Calculated properties

r2SCAN+rVV10 gives AsBa<sub>2</sub>BiCa<sub>2</sub>O in I4mm (remark: without LO-TO splitting) a highest-frequency Γ mode without LO–TO splitting of 303 cm⁻¹.
r2SCAN+rVV10 gives AsIn<sub>2</sub>Sb in P-4m2 an average phonon frequency ⟨ω⟩ of 131 cm⁻¹, a first-moment Debye temperature of 251 K, a maximum phonon gap of 0 cm⁻¹, a zero-point energy of 24.3 meV/atom and an isochoric specific heat capacity (298 K) of 0.225 kJ/(kg K).
r2SCAN+SOC gives electron carriers in Ge<sub>3</sub>Se<sub>2</sub>Te in P2<sub>1</sub>/m (remark: The undoped crystal's own electrons and holes change the coefficient by 10 μV/K or more up to 10¹⁸ per cm³ at 300 K, up to 10¹⁹ at 600 K and up to 10²⁰ at 900 K, and the second set's often at heavier doping and lower temperature too. Those values hang on the gap, and on giving electrons and holes the same relaxation time. r2SCAN usually makes a gap too narrow. HSE06 gives these bands a gap of 0.42 eV) a thermoelectric power at 600 K and a carrier density of 1e+18 cm⁻³ of -169 μV K⁻¹, a thermoelectric power at 600 K and a carrier density of 1e+19 cm⁻³ of -256 μV K⁻¹, a thermoelectric power at 600 K and a carrier density of 1e+20 cm⁻³ of -144 μV K⁻¹ and a thermoelectric power at 600 K and a carrier density of 1e+21 cm⁻³ of -91 μV K⁻¹.
r2SCAN+U predicts that CoCs<sub>2</sub>O<sub>4</sub>Si in Cmc2<sub>1</sub> has a Cs RMS displacement per axis at 298 K of 0.133 Å, a Co RMS displacement per axis at 298 K of 0.109 Å, a Si RMS displacement per axis at 298 K of 0.104 Å and an O RMS displacement per axis at 298 K of 0.131 Å.
r2SCAN+U predicts that Cu3MgFe2O8 in R-3m has an average phonon frequency ⟨ω⟩ of 349 cm⁻¹, a first-moment Debye temperature of 670 K, a maximum phonon gap of 10 cm⁻¹, a zero-point energy of 65.0 meV/atom and an isochoric specific heat capacity (298 K) of 0.598 kJ/(kg K).
r2SCAN+U predicts that FeO in C2/c (at 300 K) has a median mean free path (MFP) of heat-conducting phonons of 19 nm, a median group velocity of heat-carrying phonons of 3.1 km/s and a median lifetime of heat-carrying phonons of 5.2 ps.
r2SCAN+rVV10 predicts that Cl<sub>6</sub>H<sub>16</sub>N<sub>5</sub>O<sub>3</sub>Rh in R32 (remark: has imaginary modes; without LO-TO splitting) has a highest-frequency Γ mode without LO–TO splitting of 3383 cm⁻¹.
r2SCAN and r2SCAN+rVV10 gives CsSe<sub>3</sub>TbZn in Cmcm a static relative permittivity of 10.6.
HSE predicts that the XPS Se 3d5/2 signal of zinc-blende CdSe has a core-level binding energy referenced to the VBM of 52.26 eV.
r2SCAN+U predicts that Mg3VO4 in Cmmm has a dω_max/dP of 4.2 cm-1/GPa, a γ<sub>i</sub> of the highest-frequency mode of 1.20, a lowest mode gamma of vibrations at 50 cm-1 or higher of 0.96 and an incompressibility of 171 GPa.
r²SCAN gives La<sub>2</sub>O<sub>9</sub>SiTi<sub>2</sub> in C2/m a wavenumber of the most intense infrared band of 488 cm⁻¹, an IR intensity of the most intense mode of 1678 km/mol, a total infrared intensity of 17802 km/mol and a frequency of the highest polar LO mode of 1090 cm⁻¹.
r2SCAN+U and HSE06 gives CoGeLa<sub>2</sub>O<sub>6</sub> in P2<sub>1</sub>/c a wavenumber of the most intense infrared band of 375 cm⁻¹, an IR intensity of the most intense mode of 1370 km/mol, a total infrared intensity of 8595 km/mol and a frequency of the highest polar LO mode of 667 cm⁻¹.